When IrAl2 [Fm-3m, no. 225] (-1% uniaxial strain along [111]) is calculated with r2SCAN-L, the mean atomic volume is 16.7 Å3/atom.

We ran rSCAN on IrN [F-43m] and found that its mean atomic volume is 12.2 Å3/atom.

We ran SOGGA on GeSiC [Ima2, no. 46] (at 6 GPa) and found that its mean atomic volume is 12.5 Å3/atom.

We ran r2SCAN on AuTePSe [R3m] and found that its mean atomic volume is 26.8 Å3/atom.

When Ti2SnSiO8 [Imm2, no. 44] is calculated with PBEsol, the mean atomic volume is 10.2 Å3/atom.

We ran BEEF-vdW on Mg4PdHg2 [R-3m, no. 166] and found that its mean atomic volume is 21.6 Å3/atom.

When AlInSi2Te6 [P312] is calculated with LDA, the mean atomic volume is 28.5 Å3/atom.

When Si3TeO8 [C2, no. 5] is calculated with MACE-MPA-0 (machine-learned potential), the mean atomic volume is 15.5 Å3/atom.

When famatinite-type Cu3AsSe4 (+1% biaxial strain in the (110) plane) is calculated with r2SCAN, the mean atomic volume is 21.7 Å3/atom.

When Fe3Co4Ge2 [P-3m1, no. 164] is calculated with HSE06 (remark: doubtful), the mean atomic volume is 12.0 Å3/atom.

We ran LDA on Co2PtNiSi2 [P-4m2, no. 115] and found that its mean atomic volume is 12.5 Å3/atom.

We ran r2SCAN+rVV10 on V5Ge [P-62m, no. 189] and found that its mean atomic volume is 13.4 Å3/atom.

We ran HSE06 on Li2TlAsS4 [I-42m] (+1.5% biaxial strain in the (100) plane) and found that its mean atomic volume is 23.2 Å3/atom.

We ran r2SCAN on Na2TaVS4 [P-6, no. 174] and found that its mean atomic volume is 17.1 Å3/atom.

When InGa6P3Sb4 [R3m, no. 160] is calculated with N12, the mean atomic volume is 25.4 Å3/atom.

We ran HSE12s on CrTa4ZrB6 [P2/m, no. 10] and found that its mean atomic volume is 11.8 Å3/atom.